1. stishovite (silica) in P42/mnm, #136, (100) slab, t_film = 8.4 Å: LAK valence band maximum below the vacuum level 9.16 eV [lab value: SiO2 (amorphous): ionisation energy = 9.4 eV]